{"compound": "an N vacancy near the interface of Si2N2O on Si(001)", "system": "0.4 Å into the amorphous Si2N2O from interface 1, at a site bonded to 3 Si, Fermi level at the VBM of Si, against N2 molecules", "method": "HSE06", "remark": "one site in one model; not checked against measurements", "formation energy (charge +1) [eV]": 1.08, "formation energy (charge 0) [eV]": 2.80, "formation energy (charge -1) [eV]": 3.79}
{"compound": "an interstitial O2 molecule in amorphous Ga-Zn oxide (Ga:Zn = 2:1)", "system": "at a site beside a void where it rests at charge 0 as a triplet O2 molecule, with O bonded to no metal, and O bonded to no metal, Fermi level at the conduction band minimum, against O2 gas", "method": "HSE06 (relaxed in HSE06)", "remark": "a learned potential made the glass; not checked against measurements, and a related check on crystals missed; without dispersion; one site in one model", "formation energy (charge 0) [eV]": 0.79, "formation energy (charge -1) [eV]": -0.10, "formation energy (charge -2) [eV]": -1.36}
{"compound": "vacant O site near the boundary between non-crystalline ZrO2 and non-crystalline Al2O3", "system": "at a depth of 1.9 Å in amorphous Al2O3 from interface 1, 3-fold coordinated by Al, E_F = E_VBM of a-ZrO2, relative to molecular O2", "method": "HSE06", "remark": "one site in one model; includes a wider rearrangement of the stack; not converged with the cell's size; not checked against measurements", "formation energy (charge 0) [eV]": 6.21}
{"compound": "As-site vacancy near the interface of Al2O3 atop As-terminated GaAs(001)", "system": "3.6 Å into the GaAs from interface 1, the upper As-terminated (001) face of GaAs against Al2O3, at a site bonded to 4 Ga, Fermi level at the VBM of GaAs, against grey As", "method": "HISS", "remark": "one site in one model; not converged with the cell's size; not checked against measurements", "formation energy (charge -1) [eV]": 4.27}